Simulation summary

gaseous Zn(GeH3)Cl⁺, doublet, cation of: chloro(germyl)zinc by ωB97X-D3(BJ) -> Zn-Ge distance 2.673 Å, Zn-Cl distance 2.065 Å, Cl-Zn-Ge angle 180 degrees
Al3Ti (space group I4/mmm, No. 139), (213)-oriented surface, outer planes as cut: Ti/Al/Al/Al at depths of 0.0/0.4/0.7/1.1 Å, axes: 3.8 × 3.8 × 8.6 Å by rev-vdW-DF2 (remark: not checked against measurements) -> surface energy (at mid-range chemical potentials) 2.2 J/m², surface energy (Al-poor limit) 2.2 J/m², surface energy (Al-rich limit) 2.3 J/m²
gas-phase reaction C6H5NH2 + Si(NH2)(OSiH3)3 → NH3 + Si(OSiH3)3(NHC6H5), second reactant: a molecular model of an amino group on oxide; surface modeled: silicon oxynitride by ωB97X-D3(BJ) -> H-N distance (new bond in the first product) 1.01 Å, H-N Mayer bond order (new bond in the first product) 1.00, Si-N distance (new bond in the second product) 1.71 Å, Si-N Mayer bond order (new bond in the second product) 1.18, Hirshfeld charge on the Si at the reaction site in the second product 0.59 e
intermediate in the aqueous cleavage of the Ge-Ge bond of Ge(GeH3)3-GeH3 (a cluster model of germanium) by F⁻, 3 further explicit waters, etchant at 1 mol/L, direct path with no adduct; at this point: with the bond broken and a new group on the center by ωB97M-V/SMD//B3LYP-D4 -> Ge-Ge Wiberg bond order (bond to the leaving group) 0.07, intrinsic atomic orbital charge on the central Ge 0.41 e, intrinsic atomic orbital charge on the leaving Ge -0.33 e, Ge-F Wiberg bond order (new bond) 0.47
amorphous InGaZnO4, O atom (bonded to 1 In and 2 Ga; 2.93 Å from the defect) at interstitial H (charge -1; as a hydroxyl; nearest metals Zn at 2.6 Å, Zn at 2.7 Å, In at 2.7 Å, Ga at 3.1 Å and Ga at 3.3 Å) by HSE06 on r²SCAN geometries (remark: such values missed their lab check; a learned potential made the glass; metals trap two of the electrons, and in HSE06 such forms are almost never as stable as charge +1; includes a lasting rearrangement of the glass) -> quadrupole coupling C_Q of ¹⁷O 3.57 MHz
LaIrP (space group I41md), r2SCAN structure by LAK + Boltzmann transport with a constant mean free path (remark: not checked against measurements) -> transverse orbital magnetoresistance Δρ/ρ (averaged over three axes, with field times mean free path at 100 T nm) 2.0 %, transverse orbital magnetoresistance Δρ/ρ (averaged over three axes, with field times mean free path at 1000 T nm) 47 %, longitudinal orbital magnetoresistance Δρ/ρ (averaged over three axes, with field times mean free path at 100 T nm) 0.51 %, longitudinal orbital magnetoresistance Δρ/ρ (averaged over three axes, with field times mean free path at 1000 T nm) 10 %
free-standing monolayer 1H-MoS2 with O in place of one S of the upper face, in a periodic sheet of 81 atoms by HSE06+rVV10 on r²SCAN+rVV10 geometries -> highest filled level relative to the vacuum (upper face) -6.46 eV, lowest empty level relative to the vacuum (upper face) -4.34 eV
a Si dangling bond (backed by one Ge, one O and one Si) near the interface of SiO2 on Si0.5Ge0.5(001) strained to Si, 0.7 Å into the Si0.5Ge0.5 from interface 2, total charge 0, reaction: Si-H → bare Si + H in a nearby bond by r2SCAN (remark: one path at one site in one model; only H's modes are counted; the same calculation in HSE06 missed its lab check) -> zero-point correction to the forward barrier (with hydrogen) -0.073 eV, zero-point correction to the forward barrier (with deuterium) -0.052 eV, zero-point correction to the reverse barrier (with hydrogen) -0.046 eV, zero-point correction to the reverse barrier (with deuterium) -0.033 eV, zero-point correction to the reaction energy (with hydrogen) -0.027 eV, zero-point correction to the reaction energy (with deuterium) -0.019 eV
amorphous indium zinc oxide (2:1 In:Zn) with one O replaced by N, at an O site originally bonded to In at 2.13 Å, In at 2.17 Å, In at 2.18 Å, In at 2.24 Å by DD-PBE0 (remark: a learned potential made the glass; not checked against measurements, and a related check on crystals missed; a single hole may be bound too weakly; one site in one model) -> transition level below conduction band (+1/0) 0.16 eV, transition level below conduction band (0/-1) 0.69 eV, transition level above valence band (+1/0) 2.31 eV, transition level above valence band (0/-1) 1.77 eV
fluorinated monoclinic HfO2(-111) with a surface F density of 18.3 × 10¹⁴ cm⁻², F atom (bonded to C; one of 6 alike) of intact adsorbed hexafluoroacetylacetone (enol), coverage 0.76 per nm² by PBEsol ΔSCF on r²SCAN+rVV10 geometries (remark: not checked against measurements; the surface is metastable, as it has a lower form; a bond of the surface opens) -> core-level F 1s binding-energy shift (relative to F bonded to C in gaseous Hhfac, 1.34 Å from its heavy neighbour) -0.20 eV
gas-phase dissociative ionization e⁻ + Mo(CO)(PMe3) → Mo(CO)⁺ + PMe3 + 2 e⁻ by B2GP-PLYP-D3(BJ)//ωB97X-D3(BJ) (remark: not checked against measurements; spin-contaminated) -> thermochemical threshold energy at 0 K 8.27 eV
Rh (space group Fm-3m), Ni migration by the vacancy mechanism, on Rh's site, paired with a vacancy of Rh by optB86b-vdW on r²SCAN geometries (remark: not checked against measurements) -> migration barrier (in all three dimensions) 1.63 eV, top of the highest hop in which the guest moves (above the lowest guest-vacancy pair) 1.20 eV, solute-vacancy binding energy (positive if they attract) 0.05 eV